DFT results

CrO3 (P4/nmm) / r2SCAN+rVV10 / formation energy: -1.49 eV/atom [experiment: CrO3 (Ama2): formation enthalpy -585.8 kJ/mol (298 K)]